First-principles data

According to DFT-PBE, MoIrCoNi [Pmmm] (on the lattice of NbIrCoNi) has a magnetic moment per atom of 0.12 μB/atom.
At the DFT-PBEsol level, VSiC<sub>2</sub> [P3m1, trigonal] (in the NbSiC<sub>2</sub> lattice) shows a magnetic moment per atom of 0.18 μB/atom.
According to DFT-PBEsol, CuFeH<sub>4</sub> [Cmmm, orthorhombic] has a magnetic moment per atom of 0.30 μB/atom.
At the PBE+D3(BJ) level, chromium(II) bromide [P-1, triclinic] shows a magnetic moment per atom of 0.00 μB/atom.
According to DFT (LDA), cobalt(II) iodide [P-3m1, trigonal] (at 2 gigapascals) has a magnetic moment per atom of 0.33 μB/atom.
At the DFT (LDA) level, Ni<sub>3</sub>Au [Imm2, orthorhombic] (+1.5% equibiaxial strain in (010), other strain components zero) shows a magnetic moment per atom of 0.40 μB/atom. Experiment gives unstrained Ni0.75Au0.25 (alloy, Fm-3m) a saturation moment per atom of 0.32 μB (quenched solid solution, from saturation magnetisation extrapolated to 0 K).
At the DFT-r2SCAN level, Cu<sub>2</sub>Sc<sub>3</sub>GaO<sub>8</sub> [R-3m, rhombohedral] (+3% equibiaxial strain in (11-20), other strain components zero) shows a magnetic moment per atom of 0.14 μB/atom.
According to DFT-PBEsol, MnFe<sub>2</sub>Co<sub>2</sub> [Imm2, orthorhombic] (-1% uniaxial strain parallel to [100]) (remark: doubtful) has a magnetic moment per atom of 0.38 μB/atom.
At the DFT-PBEsol level, MnCuCd<sub>2</sub> [P4/mmm, tetragonal] shows a magnetic moment per atom of 0.85 μB/atom.
At the DFT (LDA) level, TaVSe<sub>5</sub> [I4mm, tetragonal] shows a magnetic moment per atom of 0.00 μB/atom.
At the DFT-r2SCAN level, MnPtTe<sub>2</sub> [P-3m1, trigonal] shows a magnetic moment per atom of 0.96 μB/atom.
According to DFT-r2SCAN, wurtzite manganese mononitride has a magnetic moment per atom of 1.07 μB/atom.
At the DFT-PBE level, cubic SRO [Pm-3m, cubic] shows a magnetic moment per atom of 0.40 μB/atom. Experimentally, SrRuO3 (orthorhombic) has a saturation moment per atom of 0.28 μB (low temperature).
At the BLYP level, ZrCrN<sub>2</sub> [R-3m, rhombohedral] (at 6 gigapascals) shows a magnetic moment per atom of 0.51 μB/atom.
According to PBE+U, Ca3Fe2Ge4O14 [P321] has a magnetic moment per atom of 0.00 μB/atom.
At the rev-vdW-DF2 level, Bi<sub>2</sub>CoNiO<sub>6</sub> [P4mm, tetragonal] (-2% uniaxial strain parallel to [001]) shows a magnetic moment per atom of 0.14 μB/atom.